DFT results

According to optB88-vdW//rev-vdW-DF2, the reaction MeCpH* → (MeCp)* + H* on Si-terminated PtSi(011) (axes b < a < c) (MeCpH: 1-methylcyclopentadiene) (remark: the same calculation in rev-vdW-DF2 missed its lab check) has an activation barrier relative to the adsorbed reactant of 1.28 eV and an ETS − E(gas-phase reactant) of -0.90 eV.